DFT results

SrAgAuGe2 (space group I-4m2); optPBE-vdW; DOS within ~0.2 eV of EF 0.325 states/eV per atom
SrRuSn3 (space group I4mm); rev-vdW-DF2; DOS within ~0.2 eV of EF 0.714 states/eV per atom
IrPdCuGa (space group F-43m), +2% (001) biaxial strain; rSCAN; DOS within ~0.2 eV of EF 0.324 states/eV per atom; average Fermi velocity 6.147 10⁵ m/s; elastic strain energy 6.750 meV/atom; ⟨σ∥⟩ (tension positive) 4.122 GPa
BaNiBiO6 (space group P312), constrained to the BaPtBiO6 lattice; r2SCAN meta-GGA; DOS within ~0.2 eV of EF 0.856 states/eV per atom; spin polarization near the Fermi level -98.19 %; maximum local spin moment 0.147 Bohr magnetons